First-principles data

| crystal | space group | functional | remark | energy of formation [eV per atom] |
|---|---|---|---|---|
| Sr2AgO2Cl | R-3m | GGA-PBEsol | - | -2.13 |
| intermetallic YVIr₂Al | I4̄m2, #119 | AM05 | - | -0.66 |
| Ti4WC4 | I4/m | SCAN | doubtful: it includes the strain energy of another functional's geometry | -0.82 |
| intermetallic CaAg₃Ga | I4mm, #107 | optB86b-vdW | doubtful: it includes the strain energy of another functional's geometry | -0.21 |